{"formula": "reconstructed bare monoclinic HfO2(001) with 0.9 nm⁻² of O sites then each taken by 2 F", "case": "recoil ejection of F from the surface, F recoil perpendicular to and away from the surface, outermost site, 2 F–Hf surface bonds, cell area 1.06 nm², 0 K", "xc": "RPBE on r2SCAN geometries", "remark": "not checked against measurements", "energy to remove a neutral F atom to infinity without relaxation [eV]": 6.93}
{"formula": "(110)-oriented tungsten with 7.1 × 10¹⁴ fluorine atoms/cm² added to its bare surface", "case": "recoil ejection of W from the surface, outward kick perpendicular to the surface on the W atom (10 W-W plus 2 W-F surface bonds, 1.55 Å below the top atom), 0.85 nm² supercell at 0 K", "xc": "RPBE on r2SCAN geometries", "remark": "the same calculation in r2SCAN missed its lab check on differences between elements' cohesive energies; the free atom's calculated spin isn't the real one's", "energy to remove a neutral W atom to infinity without relaxation [eV]": 8.82}
{"formula": "H/Si(111) at 1 ML on top Si sites, with an excess of 3.5 H per nm²", "case": "recoil ejection of H from the surface, H recoil perpendicular to and away from the surface, outermost site, 1 H–Si surface bond, cell area 1.15 nm², 0 K", "xc": "r2SCAN+rVV10 on r2SCAN geometries", "remark": "the same calculation in r2SCAN missed its lab check on differences between elements' cohesive energies", "energy to remove a neutral H atom to infinity without relaxation [eV]": 3.65}
{"formula": "monolayer of MoS2, then modified (S replaced by 2 O: 5.7 per nm²)", "case": "recoil ejection of SO3 from the surface, kick along the outward normal to the group SO3 as a whole with ligands that it shared with its neighbours, which has 1 S-O and 1 O-Mo bonds to the surface and whose S lies 0.71 Å below the highest atom, 1.40 nm² cell at 0 K", "xc": "PBEsol on r2SCAN geometries", "remark": "not checked against measurements", "unrelaxed removal energy of neutral SO3 (all atoms fixed) [eV]": 3.18}
{"formula": "rearranged form of amorphous SiO2 with free OH, then modified (added HF: 5.5 per nm²)", "case": "recoil ejection of SiF2(OH) from the surface, kick along the outward normal to the group SiF2(OH) as a whole, which has 1 Si-O bond to the surface and whose Si lies 1.40 Å below the highest atom, 1.45 nm² cell at 0 K", "xc": "r2SCAN+rVV10 on r2SCAN geometries", "remark": "not checked against measurements; a learned potential made the glass", "unrelaxed removal energy of neutral SiF2(OH) (all atoms fixed) [eV]": 7.73}
{"formula": "(111)-oriented copper with 13.7 × 10¹⁴ sulfur atoms/cm² added to its bare surface", "case": "recoil ejection of S from the surface, S recoil perpendicular to and away from the surface, outermost site, 4 S–Cu surface bonds, cell area 0.66 nm², 0 K", "xc": "r2SCAN+rVV10 on r2SCAN geometries", "remark": "the same calculation in r2SCAN missed its lab check on differences between elements' cohesive energies", "energy to remove a neutral S atom to infinity without relaxation [eV]": 6.84}
{"formula": "(110)-oriented aluminum with 13.3 × 10¹⁴ chlorine atoms/cm² added to its bare surface", "case": "recoil ejection of AlCl from the surface, kick along the outward normal to the group fragment of 1 Al and 1 Cl as a whole with ligands that it shared with its neighbours, which has 6 Al-Al and 1 Cl-Al bonds to the surface and whose Al lies 5.69 Å below the highest atom, 0.90 nm² cell at 0 K", "xc": "RPBE on r2SCAN geometries", "remark": "the same calculation in r2SCAN missed its lab check on differences between elements' cohesive energies", "frozen-atom removal energy (to take neutral fragment of 1 Al and 1 Cl far away with every atom frozen) [eV]": 3.04}
{"formula": "Si0.5Ge0.5(100)-2×1 passivated with one hydrogen atom per dimer atom", "case": "recoil ejection of SiH from the surface, kick along the outward normal to the group SiH as a whole, which has 2 Si-Ge and 1 Si-Si bonds to the surface and whose Si lies 1.50 Å below the highest atom, 1.22 nm² cell at 0 K", "xc": "RPBE on r2SCAN geometries", "remark": "not checked against measurements", "unrelaxed removal energy of neutral SiH (all atoms fixed) [eV]": 5.95}
{"formula": "initially bare β-Si3N4(10-10), then modified (added HF: 0.8 per nm²)", "case": "recoil ejection of NH from the surface, 1.32 nm² cell, 0 K, initial velocity along the outward normal given to the whole NH unit, which is anchored by 2 N-Si bonds and whose N sits 2.06 Å below the top atom", "xc": "RPBE on r2SCAN geometries", "remark": "not checked against measurements", "unrelaxed removal energy of neutral NH (all atoms fixed) [eV]": 6.30}